Calculated properties

When H adatom on the Ru(0001) surface with an initial CH2CHCHCH2 areal density of 2.0 nm⁻² (1.02 nm² cell) is calculated with rev-vdW-DF2, the d_min(H–Ru), adsorbate H to surface Ru is 1.90 Å.